Calculated properties

HSE06-D3(BJ)//r2SCAN+rVV10 predicts that the etch step (*Si)SiF3 + *Ge-F → *Si + *Ge + SiF4(g) (SiF4 leaving, with a neighbour's F; once the site has reacted with 2 F2; Ge in place of one of the site's Si neighbours) on Si(100)-(2×1), with one F on each dimer atom (1.18 nm² cell) (remark: r2SCAN+rVV10 missed its lab check on desorption) has a reaction energy (to the separated products) of -0.01 eV and a desorption energy of the gaseous product of 0.38 eV.

transition-state theory on r2SCAN+rVV10 predicts that (1-ethyl-1,4-cyclohexadiene)(ethylbenzene)ruthenium adsorbed on a full inhibitor layer of pyridine (bound by pyridine → pyridine*; 2.5 per nm²) on bare Ru(0001) (1.57 nm² cell, gas at 10 Pa) (remark: not checked against measurements; with estimated vibrations) has a log10 of the equilibrium fractional coverage by the intact molecule, ignoring reactions (250 °C) of -5.9.